Computed values

Compound  Space group  System  Theory  Remark  Result
polar orthorhombic HfO2  No. 29  Ag replacing Hf  DFT (r2SCAN)  -  Bader charge of the Ag atom (defect charge +1) 1.45 e; Bader charge of the Ag atom (defect charge 0) 1.34 e; Bader charge of the Ag atom (defect charge -2) 1.05 e; Bader charge of the Ag atom (defect charge -3) 0.69 e
initially clean Al(110) after adsorption of 17.8 N atoms per nm²  -  reaction N(g) → N(surface), 0.90 nm^2 surface supercell  r2SCAN+rVV10  this method missed its lab check; a rebuilt layer, which a real surface needn't reach  mean reaction energy (from zero up to this coverage) -7.22 eV
gas-phase dissociation WF6(NHMe2) → WF6 + HNMe2  -  -  B2GP-PLYP-D3(BJ)//ωB97X-D3(BJ)  not checked against measurements  bond dissociation energy at 0 K 0.69 eV
cubic Y2O3  -  Mo replacing Y, site 8a, first shell 6 × O at 2.28 Å on average, in the dopant's best-case growth limit, with Mo at -0.27 eV and Y at -4.77 eV versus their elemental reference phases  r2SCAN with HSE06 band edges  not checked against measurements  formation energy with Fermi level at valence band top (charge +3) -6.88 eV; formation energy with Fermi level at valence band top (charge +2) -4.80 eV; formation energy with Fermi level at valence band top (charge +1) -2.03 eV; formation energy with Fermi level at valence band top (charge 0) 1.28 eV; formation energy with Fermi level at valence band top (charge -1) 6.71 eV; formation energy with Fermi level in mid gap 0.80 eV
low-density a-SiO2  -  one Ar atom, bottleneck of one cell, ring = 8 Si + 8 O, d(bottleneck center–nearest atom) = 2.36 Å in the unperturbed host, guest–host d_min = 2.73 Å for Ar···O  rev-vdW-DF2 on r2SCAN+rVV10 geometries  not checked against measurements; the glass is a bond-switching model  barrier to permeation (highest point of the easiest path through the glass, relative to the free gas) 0.74 eV; barrier to diffusion (highest point of the easiest path through the glass, relative to the lowest site) 0.93 eV
amorphous Si3N4 with 4.3 NH2 and 4.3 NH per nm²  -  tetrakis(dimethylamido)hafnium adsorbed on a full inhibitor layer of CF3COOH (bound by CF3COOH + NH2* → C2O2F3* + NH3; 3.4 per nm²), 1.16 nm² cell  rev-vdW-DF2//r2SCAN+rVV10  not checked against measurements; one patch of a glass that a learned potential made; the slab has a lower form  molecular adsorption energy (negative if bound) -0.62 eV
the aqueous equilibrium [Ga(H2O)6]³⁺ + C2H4O7P2⁴⁻ ⇌ [Ga(C2H5O7P2)(OH)(H2O)2]⁻ + 3 H2O  -  ligand, in any protonation state: 1-hydroxyethane-1,1-diphosphonate  PBE0-D3(BJ)/SMD//B3LYP-D4 with no outer waters  the same calculation in ωB97M-V/SMD missed its lab check; the method's mean absolute error on like measurements is 8.8 log units  log10 of the binding constant at 25 °C 54.5
antipolar orthorhombic Hf0.5Zr0.5O2 (space group Pbca) in which lanthanum and yttrium substitute for 6.25% and 6.25% of the cations, respectively, and 3.12% of the oxygen sites are left empty to compensate  -  relaxed lattice parameters and positions (zero stress), one Hf14Zr14La2Y2O62 SQS, no configurational averaging  DFT (PBEsol)  not checked against measurements  energy relative to the polar Pca21 phase 0.8 meV per formula unit
indium-doped wurtzite GaN (16.7% of cation sites)  -  film orientation (0001), 0% biaxial strain, Ga40In8N48 simulation cell, one quasi-random structure  DFT (r2SCAN)  not checked against measurements  static permittivity perpendicular to c (at fixed strain) 10.18; static permittivity along c (at fixed strain) 11.30
interstitial H at the coincidence interface of RuAl(110) with Ta-terminated WC-type TaN(0001)  -  most stable interstitial site, one solute atom per 1.51 nm², matched at 6:10 surface cells, rotated by 24.7°, TaN strained by 1.6% and -0.5%  DFT (r2SCAN)  not checked against measurements; an idealized interface, with no sites tried inside the TaN  segregation energy from an interstitial site in bulk RuAl (negative if bound) -0.42 eV
a-ZrO2  -  one Kr atom, static, min.-energy site, 1 cell, d(center–nearest atom) = 1.62 Å in pristine glass, min. contact d(Kr···O) = 2.70 Å  r2SCAN+rVV10  a learned potential made the glass; bonds of the glass change  Bader charge of Kr 0.00 e; largest displacement of an atom of the glass 1.51 Å; strain energy of the glass 1.30 eV; strain energy that stays once the gas is removed 0.16 eV
reaction Al(dmap)* → Al* + dmap* on Cu(111)  -  dmap: 1-dimethylamino-2-propoxide  rev-vdW-DF2  the saddle has no imaginary mode on a rigid slab; DFT didn't follow the whole path  Al-O distance in the transition state (breaking bond) 2.83 Å; net Bader charge on the adsorbate in the transition state 0.15 e; zero-point correction to the forward barrier -0.06 eV
polar o-Hf0.5Zr0.5O2 co-doped on the cation sublattice with La (12.5%) and Nb (12.5%)  -  fully relaxed, one Hf12Zr12La4Nb4O64 SQS, uniform shift-across (SA) switching path through Pbcm, O passing through the cation planes  DFT (LDA)  not checked against measurements  switching barrier 111.2 meV per formula unit; energy of the reversed state relative to the start, with the dopants left in place 4.5 meV per formula unit; spontaneous polarization (half the charge switched along c) 67.8 μC/cm²
zinc-blende InP  -  Zr replacing In  r2SCAN+rVV10  -  Bader charge of the Zr atom (defect charge +1) 1.89 e
anatase TiO2 with 4 In for Ti and 4 Sb for Ti in 8 formula units  -  lowest arrangement found, stress-free, space group I-4m2  r2SCAN+rVV10  not checked against measurements  mean bond length of Sb 1.987 Å; effective coordination number of Sb 6; mean bond length of In 2.131 Å; effective coordination number of In 5.6
elementary step Mo(HCl)N* → MoN* + HCl* on the Mo/N termination of β-Mo2N(001)  -  -  rev-vdW-DF2  this method puts whole depositions too far uphill  reaction energy (each species adsorbed separately) 0.28 eV
adsorbed C atom on Al3Sc(111) with mixed Al–Sc termination  -  C coverage 1.1 atoms/nm², lowest-energy site  rev-vdW-DF2  -  largest displacement of a host atom 0.30 Å; strain energy of the host lattice 0.34 eV
amorphous In2O3  -  In atom (with a share of the trapped electrons; neighbours O at 2.15, 2.17, 2.51 and 2.52 Å; nearest metal In at 3.09 Å; 1.71 Å from the defect) at an O vacancy (charge 0; the missing O was bonded to 3 In; nearest metals In at 1.7 Å, In at 2.1 Å, In at 2.3 Å, In at 3.3 Å and In at 4.0 Å)  HSE06 on r2SCAN geometries  such values missed their lab check, which had only other elements; a learned potential made the glass; the structure isn't a minimum in HSE06; it may ionize in a larger cell; the sign means little, as η is near 1  quadrupole coupling C_Q of ¹¹⁵In -289 MHz; field-gradient asymmetry η 0.89
the gas-phase reaction RuCp2 + Si(NH2)4 → Ru(NH2)Cp + Si(NH2)3(cyclo[CHCHCHCHCH])  -  second reactant: a molecular model of an amino group; surface modeled: silicon nitride  PW6B95-D3(BJ)//ωB97X-D3(BJ)  not checked against measurements; another of the model's groups binds in the highest saddle, which may lie too low  transition-state enthalpy at 298 K (relative to the separated reactants, singlet path, step 1 of 2) 240.2 kJ/mol
Zn-doped anatase TiO2 with 1 Zn substituting for Ti and 1 oxygen vacancy per 16 formula units  -  most favorable arrangement found, cell and ions relaxed, space group Pm, axes referred to ideal anatase, a ≤ b  DFT (LDA)  not checked against measurements  lattice constant a 3.714 Å; lattice constant b 3.771 Å; lattice constant c 9.647 Å; volume per formula unit 33.78 Å³; largest deviation of a cell angle from 90° 0.4 degrees
the reaction CHC(C)O* → CCO* + CH* on Rh(211) precovered with 16.9 O per nm²  -  1.07 nm² cell  RPBE//rev-vdW-DF2  the layer has a lower arrangement that the search missed; the surface itself rearranges; the layer rearranges into a higher form than its reference, and a lower one may exist; may include a further rebuilding of the surface; the layer is metastable  energy of the transition state less that on the clean surface, both relative to the gas 2.67 eV
aqueous [Ru(C2H7NO)(H2O)4]²⁺  -  octahedral, singlet, ligand bound by 1 alcohol OH and 1 amine N, protonated at coordinated alcohol O; ligand, in any protonation state: ethanolamine  ωB97M-V/SMD//B3LYP-D4 with 12 explicit outer waters  -  total intrinsic atomic orbital charge on the outer waters 0.45 e
perovskite phase of CaTiO3  -  epitaxial (110) film, 0% in-plane biaxial strain, P-1 symmetry, axes apc ≤ bpc  DFT (LDA)  the same calculation in r2SCAN+rVV10 missed its lab check; r2SCAN+rVV10 missed a lab check of how strain shifts anatase's soft mode  soft-mode frequency along a 101 cm-1; soft-mode frequency along b 101 cm-1; soft-mode frequency along c 101 cm-1; soft-mode share of the ionic permittivity along a 0.13; soft-mode share of the ionic permittivity along b 0.51; soft-mode share of the ionic permittivity along c 0.26
bare rutile GeO2(110)  -  surface O atom (bonded to 3 Ge; 2.4 Å below the surface's top heavy atom; one of 6 alike)  r2SCAN on r2SCAN+rVV10 geometries  -  Bader charge of O (ground state) -1.30 e; Bader charge of O (with the core hole, counting its charge) -0.80 e